Computed values

crystal; symmetry; functional; remark; result
Y2Fe3Sn5; C2/m; r2SCAN; -; "nearest neighbours (Fe–Fe) 2.49 Å; nearest neighbours (Fe–Sn) 2.52 Å; nearest neighbours (Y–Sn) 3.19 Å"
HgI₄K₂Sn; C2/m; r2SCAN+rVV10 shifted to the HSE06 gap; -; "refractive index at 589 nm (at 15° from a) 2.34; refractive index at 589 nm (along b) 2.39; refractive index at 589 nm (at 35° from c) 2.39"
Al₇Cu₂La₂Y; R3̄m; r2SCAN; -; "mean Bader basin volume (La) 23.0 Å³; mean Bader basin volume (Y) 17.1 Å³; mean Bader basin volume (Cu) 22.8 Å³; mean Bader basin volume (Al) 17.8 Å³"
CoHfNiZn; F4̄3m; r2SCAN; -; "reflectance (450 nm) 43 %; reflectance (550 nm) 55 %; reflectance (633 nm) 53 %; reflectance (650 nm) 53 %"
La3AuSiSe7; P63; r2SCAN+SOC; -; "valence spin splitting 110 meV; conduction spin splitting 0.00 meV"
Au₆NiZn₁₂; R3̄m; r2SCAN; -; "unscreened plasma energy of free electrons 4.95 eV; least unscreened plasma energy over polarisations 4.48 eV; lowest plasmon 11.31 eV; plasmonic quality −ε1/ε2 at 633 nm 0.42; sunlight absorbed by an opaque piece 28 %; daylight through a 10 nm film 14 %"
Ca₃Rh₄Sn₄; I4̄3m; r2SCAN; -; states at the Fermi level 0.41 per eV per atom
CuGaMnPd; F4̄3m; r2SCAN; -; "interband ε2 (0.5 eV) 32; interband ε2 (0.75 eV) 20; interband ε2 (1 eV) 7.2; interband ε2 (1.25 eV) 5.5; interband ε2 (1.5 eV) 14; interband ε2 (2 eV) 7.0"
Al₂InSr₈; Immm; r2SCAN; -; "plasma frequency 1.45 eV; rms Fermi velocity 2.84 ×10⁵ m/s; resistivity times mean free path 72.7 ×10⁻¹⁶ Ω m²; lowest plasma frequency 1.20 eV; highest plasma frequency 1.60 eV; resistivity times mean free path along best axis 57.9 ×10⁻¹⁶ Ω m²"
RaCuFeF7; C2; HSE06; -; computed band gap 4.30 eV
Dy5Tl3; I4/mcm; r2SCAN; -; electrons outside the atoms per formula unit 0.13
Br₄FeRb; P2₁/m; r2SCAN+U+rVV10; -; "mean Bader basin volume (Rb) 28.2 Å³; mean Bader basin volume (Fe) 12.3 Å³; mean Bader basin volume (Br) 41.3 Å³"
DyMn6Sn6; P6/mmm; r2SCAN; -; "mean Bader basin volume (Dy) 17.6 Å³; mean Bader basin volume (Mn) 14.3 Å³; mean Bader basin volume (Sn) 24.5 Å³"
Co2Zn3Ga7; C2/c; r2SCAN; -; "field gradient Vzz (Co) 0.79 ×10²¹ V/m²; field gradient's asymmetry (Co) 0.27; quadrupole coupling size (Co) 8.02 MHz; highest NQR line (Co) 1.70 MHz"
Bi₆In₁₂Mg; R3̄m; r2SCAN+rVV10; -; "absorption of a small sphere in water (400 to 700 nm) 9.2 μm²/μm³; absorption of a small sphere in water (700 to 1350 nm) 1.9 μm²/μm³"
Sr2Pd3PtAs4; P-4m2; r2SCAN; -; density 8.21 g/cm³
La₆Se₅Sn; C2/m; r2SCAN+rVV10; -; volume 29.4 Å³ per atom
BaO₃Ru; P3m1; HSE06; -; computed band gap 1.47 eV
AgBa₁₂Pt₅; C2/m; r2SCAN+rVV10; -; "nearest neighbours (Ba–Pt) 3.11 Å; nearest neighbours (Ba–Ag) 3.30 Å"
Ga₃Pd₂Sr; Cmcm; r2SCAN; metallic, and in good metals electrons carry most of the heat; "bulk over shear modulus 3.40; longitudinal sound speed 4.02 km/s; transverse sound speed 1.85 km/s; mean sound speed 2.08 km/s; Debye temperature 231 K; minimum lattice thermal conductivity 0.60 W/(m K)"
Ca₂GaGeN; P2₁/m; r2SCAN; -; "bulk over shear modulus 1.43; longitudinal sound speed 5.51 km/s; transverse sound speed 3.32 km/s; mean sound speed 3.67 km/s; Debye temperature 401 K; minimum lattice thermal conductivity 0.91 W/(m K)"
C₁₂H₂₄CuN₁₀O₈; P1̄; r2SCAN+rVV10; -; "nearest neighbours (O–H) 0.98 Å; nearest neighbours (C–H) 1.08 Å; nearest neighbours (N–N) 1.31 Å; nearest neighbours (C–N) 1.34 Å; nearest neighbours (C–C) 1.38 Å; nearest neighbours (Cu–O) 1.95 Å"
AlCu₂LaSn; P4/nmm; r2SCAN; -; "absorption of a small sphere in water (400 to 700 nm) 18 μm²/μm³; absorption of a small sphere in water (700 to 1350 nm) 7.7 μm²/μm³"
BaPt₂Y; P4/mmm; r2SCAN; -; "electrons per atom (filled shells, Ba 5p) 5.9; band centre from the Fermi level (filled shells, Ba 5p) -13.94 eV; electrons per atom (filled shells, Y 4d) 2.0; band centre from the Fermi level (filled shells, Y 4d) -3.25 eV; electrons per atom (filled shells, Pt 5d) 9.2; band centre from the Fermi level (filled shells, Pt 5d) -3.05 eV"
Bi₃Zr; Cmcm; r2SCAN+rVV10; -; mean interband ε2 from 800 to 2500 nm 42
Al₃PdSi₂Zr₃; P6̄2m; r2SCAN; -; "colour CIELAB (L*) 77; colour CIELAB (a*) 1; colour CIELAB (b*) 4; colour CIELAB (C*) 4"
AgPSr; P6̄m2; HSE06; -; computed band gap 0.00 eV
GaMnO₆Rh; P4₂nm; r2SCAN+U; -; states at the Fermi level 0.025 per eV per atom
Ga₅ScZn; P4/mmm; r2SCAN; -; "plasma frequency 6.40 eV; rms Fermi velocity 9.52 ×10⁵ m/s; resistivity times mean free path 12.4 ×10⁻¹⁶ Ω m²; lowest plasma frequency 6.24 eV; highest plasma frequency 6.48 eV; resistivity times mean free path along best axis 11.9 ×10⁻¹⁶ Ω m²"
La₅Te₄Tl; I4/m; r2SCAN+rVV10; -; "colour CIELAB (L*) 63; colour CIELAB (a*) 4; colour CIELAB (b*) 17; colour CIELAB (C*) 17"
Pd₁₂Y₃Zr; P4/mmm; r2SCAN; -; "permittivity at 633 nm (ε1) 24; permittivity at 633 nm (ε2) 23"
alpha-quartz BeF₂; P3₁21; r2SCAN; -; "electron mass (in the ab plane) 0.66 m_e; electron mass (along c) 0.65 m_e"